Calculated properties

crystal	symmetry	system	theory	remark	result
rhombohedral Pt2RbSe3	R-3m	neutral vacant Se site, supercell size: 24 atoms	r²SCAN	-	mean outward displacement of first-shell atoms from the defect site -0.152 Å; largest atomic shift in the host crystal 0.474 Å
tetragonal AlCuRh14	P4/mmm	neutral Al on the Rh site (site 4 of 5), supercell size: 32 atoms	r²SCAN	-	mean outward displacement of first-shell atoms from the defect site -0.009 Å; largest atomic shift in the host crystal 0.020 Å
Ba2Pt6GaGe	R-3m	neutral Ba vacancy, 30-atom cell	r²SCAN	-	mean outward displacement of first-shell atoms from the defect site -0.024 Å; largest atomic shift in the host crystal 0.182 Å
TiSn3S8	P3m1	neutral S-on-Sn antisite (site 3 of 3), 48-atom cell	r²SCAN+D3(BJ)	-	mean outward displacement of first-shell atoms from the defect site -0.085 Å
triclinic Ga6InSb7	P1	neutral vacant Sb site (site 5 of 7), supercell size: 28 atoms	r²SCAN	doubtful: a label or description may not fit the structure that was computed	mean outward displacement of first-shell atoms from the defect site -0.806 Å
hexagonal AgPdZr	P6_3/mmc	neutral Ag on the Pd site, supercell size: 36 atoms	r²SCAN	doubtful: the cell's symmetry or starting geometry may have kept it from a lower structure	mean outward displacement of first-shell atoms from the defect site 0.023 Å; largest atomic shift in the host crystal 0.112 Å
Sc7AlN8	Pmmm	neutral N vacancy (site 3 of 4), 32-atom cell	r²SCAN	-	mean outward displacement of first-shell atoms from the defect site 0.068 Å; largest atomic shift in the host crystal 0.084 Å
tetragonal CoRh2ScB	P4/mmm	neutral Sc on the Co site, supercell size: 30 atoms	GGA-PBEsol	-	mean outward displacement of first-shell atoms from the defect site 0.293 Å; largest atomic shift in the host crystal 0.293 Å
USn3	P4/mmm	neutral Sn vacancy (site 2 of 2), 32-atom cell	GGA-PBEsol	-	mean outward displacement of first-shell atoms from the defect site -0.051 Å; largest atomic shift in the host crystal 0.109 Å
triclinic TiNb2Ta3C6	P1	neutral vacant C site (site 1 of 6), supercell size: 24 atoms	r²SCAN	-	mean outward displacement of first-shell atoms from the defect site 0.040 Å; largest atomic shift in the host crystal 0.052 Å
Y5Bi4Te	I4/m	neutral Te-on-Y antisite (next to 4 Bi and 2 Te), 30-atom cell	r²SCAN	-	mean outward displacement of first-shell atoms from the defect site 0.069 Å; largest atomic shift in the host crystal 0.314 Å
rhombohedral Bi2Sr3S4Te2	R-3m	neutral Bi on the Te site, supercell size: 33 atoms	r²SCAN+D3(BJ)	-	mean outward displacement of first-shell atoms from the defect site -0.121 Å; largest atomic shift in the host crystal 0.125 Å
tetragonal Zn2ZrSc	P4/mmm	neutral Zn on the Zr site, supercell size: 32 atoms	r²SCAN	doubtful: the result may have an error that comes from the set-up or the analysis	mean outward displacement of first-shell atoms from the defect site -0.065 Å
tetragonal Pt2Sc2Ba	I4/mmm	neutral vacant Sc site, supercell size: 25 atoms	r²SCAN	-	mean outward displacement of first-shell atoms from the defect site 0.244 Å; largest atomic shift in the host crystal 0.245 Å
monoclinic CuAsO4	C2/c	neutral vacant O site (site 1 of 2), supercell size: 36 atoms	HSE	-	mean outward displacement of first-shell atoms from the defect site -0.168 Å; largest atomic shift in the host crystal 0.297 Å
tetragonal Al2ZnPtY	I4mm	neutral Al on the Pt site, supercell size: 25 atoms	r²SCAN	-	mean outward displacement of first-shell atoms from the defect site 0.035 Å; largest atomic shift in the host crystal 0.087 Å